Calculated properties

P at the Σ3 (111)[11̄0] symmetric tilt grain boundary in bcc W, interstitial site, solute coverage 1.44 atoms/nm² by LAK + Landauer transport (remark: the same calculation in r2SCAN missed its lab check on pure metals' clean boundaries; the functionals differ widely on the added resistance; may not be converged) => specific resistance added to the clean boundary's 0 fΩ m², specific resistance 1.68 fΩ m², mean electron reflection probability 55.3 %, Landauer conductance per area 0.3295 ×10¹⁵ S/m²
single Ta adatom on the Ir(111) surface, adsorbed without reacting with the surface by DFT (PBEsol) (remark: the same calculation in r2SCAN+rVV10 missed its lab check) => binding energy against the free atom (positive if bound) 8.81 eV
gas-phase dissociative electron attachment e⁻ + HfCl3(dmp) → HfCl3 + dmp⁻, dmp: 3-dimethylaminopropyl by B2GP-PLYP-D3(BJ)//ωB97X-D3(BJ) (remark: not checked against measurements) => thermochemical threshold energy at 0 K 4.34 eV
bare wz-ZnO(101̄0) slab, etch step CH2F2(g) → CH2F (on 1 O and 1 Zn) + F (on 1 Zn) (CH2F2 breaking its C-F bond), 1.34 nm² slab model by r²SCAN+rVV10 (remark: charges from the smooth valence density) => Bader charge of the reacting Zn atom at the transition state 1.30 e, Bader charge of the reacting O atom at the transition state -1.17 e, Bader charge of the reacting C atom at the transition state 0.86 e, Bader charge of the reacting F atom at the transition state -0.67 e
free-standing HfO₂ slab (parent phase: tetragonal P42/nmc, orientation: (101), cation layers: 6), Miller indices referred to a 3.6 × 3.6 × 5.2 Å cell, clean surfaces, 2 Al substituting for Hf and 1 O vacancy per 45 Å² cell, dopants in the central layers by PBEsol on r²SCAN+rVV10 geometries (remark: not checked against measurements; the doped film is only metastable) => solution energy (taking up corundum and giving off monoclinic HfO2) 1.045 eV per Al, magnitude of the change on doping in the vacuum-level step 0.10 eV
Cu in Fm-3m, cleavage through a sheet of Pd on Cu sites in the (111) plane, 4.52 Pd per nm² or 1 per 4 primitive cells of the plane, neutral cell, cut between atomic planes 2.06 Å apart by DFT (r2SCAN) => traction (at a rigid opening of 0.25 Å) 18.5 GPa, traction (at a rigid opening of 0.45 Å) 21.7 GPa, traction (at a rigid opening of 0.65 Å) 20.6 GPa, traction (at a rigid opening of 0.9 Å) 17.0 GPa, traction (at a rigid opening of 1.4 Å) 10.0 GPa, traction (at a rigid opening of 2.2 Å) 3.73 GPa
pristine aluminum (111) substrate, O atom (bonded to H and C, and to Al of the surface) of intact adsorbed MeOH, adsorption density 0.91 nm⁻² by r²SCAN ΔSCF on r²SCAN+rVV10 geometries (remark: not checked against measurements) => core-level O 1s binding-energy shift (relative to O bonded to H and C in gaseous MeOH, after adding the adsorbate-free surface's work function) -0.86 eV, initial-state part of the O 1s shift (relative to O bonded to H and C in gaseous MeOH, after adding the adsorbate-free surface's work function) 2.65 eV, final-state (screening) part of the O 1s shift (relative to O bonded to H and C in gaseous MeOH, after adding the adsorbate-free surface's work function) -3.51 eV
NH₂/H-terminated AlN(101̄0) (one NH₂ on each top-layer Al, one H on each top-layer N), surface N atom (bonded to 3 Al, and to Al of the adsorbate; 1.7 Å below the adsorbate-free surface's top heavy atom) beside the adsorbed product of the step N-H* + AlCl3 → N-AlCl2* + HCl, adsorption density 1.08 nm⁻² by HSE06 ΔSCF on r²SCAN+rVV10 geometries (remark: its lab check passed, but had no case like this; the product may have lower forms) => core-level N 1s binding energy (from the vacuum level of the adsorbate-free surface, calibrated to one measured line) 401.28 eV, core-level N 1s binding-energy shift (relative to the substrate's own line) 0.34 eV
gas-phase abstraction WH2Cp2 + Cl → WHCp2 + HCl by ωB97M-V//ωB97X-D3(BJ) (remark: this method missed its lab check on activation energies; the saddle lies below the separated products; strong spin-orbit coupling is left out) => activation enthalpy at 298 K (from separated reactants, doublet path) -130.0 kJ/mol
the gas-phase dissociation Ni(CNMe)⁻ → Ni⁻ + CNMe, CNMe: methyl isocyanide by ωB97M-V//ωB97X-D3(BJ) (remark: not checked against measurements; unsure, as CCSD(T) disagrees; the double hybrid and the other functionals disagree; spin-contaminated) => dissociation energy at 0 K 0.21 eV
vapor-phase ligand metathesis of ZnCl₂ with Al(CH₃)₃ giving Zn(CH₃)Cl and Al(CH₃)₂Cl by ωB97M-V//ωB97X-D3(BJ) (remark: not checked against measurements) => reaction enthalpy at 298 K -49.8 kJ/mol, Gibbs energy of reaction at 100 °C and 1 bar -54.5 kJ/mol, Gibbs energy of reaction at 200 °C and 1 bar -56.1 kJ/mol, Gibbs energy of reaction at 300 °C and 1 bar -57.8 kJ/mol, Gibbs energy of reaction at 400 °C and 1 bar -59.4 kJ/mol
α-As₂Te₃ in C2/m, No. 12, interstitial Ru atom by r²SCAN+rVV10 (remark: this charge state isn't settled) => Bader charge of the Ru atom (defect charge -2) -0.09 e